compound	symmetry	case	functional	remark	isotropic component of the aluminum-27 hyperfine interaction [MHz]	²⁷Al anisotropic hyperfine constant b (A∥ = a + 2b) [MHz]
α-aluminum(III) oxide	-	O self-interstitial next to La substituting for Al (O_i–La_Al), charge -1, spin 1/2, about C1 symmetry, nucleus: Al with 7 O at 1.84 to 2.12 Å, 1.85 Å from the atom with the most spin	HSE06	this charge is never the stable one; the isotropic part lacks core polarization	-29.8	1.29
wurtzite aluminium nitride	P63mc, no. 186	Ge substituting for Al next to C substituting for N (Ge_Al–C_N), charge -1, spin 1/2, about Cs symmetry, nucleus: Al with 4 N at 1.85 to 1.91 Å, 3.16 Å from the atom with the most spin, mean of 2 alike	HSE06	this charge is never the stable one; rough, as it's sensitive to the k-mesh; the isotropic part lacks core polarization	10.1	1.18